| crystal | system | functional | average effective coordination number of Lu | average bond length lav of Lu [angstrom] | average effective coordination number of Hf | average bond length lav of Hf [angstrom] | average effective coordination number of Zr | average bond length lav of Zr [angstrom] |
|---|---|---|---|---|---|---|---|---|
| monoclinic (P21/c) Hf0.5Zr0.5O2 with Lu on 12.5% of the cation sites and Ta on 12.5% of the cation sites | stress-free, one quasi-random Hf12Zr12Lu4Ta4O64 cell | r²SCAN+rVV10 | 6.7 | 2.214 | 6.7 | 2.129 | 6.7 | 2.138 |